Within LAK on r²SCAN geometries, a Ga atom (bonded to 4 O; 3.36 Å from the defect) at interstitial H (charge -1; as H on metal; nearest metals Ga at 1.9 Å, In at 1.9 Å, Ga at 3.2 Å, Ga at 3.2 Å and Ga at 3.4 Å) in a-InGaZnO$_4$ (remark: such values missed their lab check; a learned potential made the glass; usually not the lowest form at this charge; includes a lasting rearrangement of the glass) is found to have a ⁷¹Ga quadrupole coupling constant (C_Q) of 13.6 MHz.

The reaction Mo(CO)6 → Mo(CO)5* + CO* at a full inhibitor layer of pyridine (bound by pyridine → C5H4N* + ½ H2; 4.6 per nm²), less one molecule per cell, on pristine Mo(110) (A = 1.54 nm² per cell) was studied in rev-vdW-DF2//r²SCAN+rVV10 (remark: not checked against measurements; the top may be a constrained point on the way into the layer), where its TS energy relative to separated reactants equals -0.10 eV and its inhibitor-induced shift in transition-state energy (inhibited minus uninhibited surface, each at its best site) equals 4.52 eV.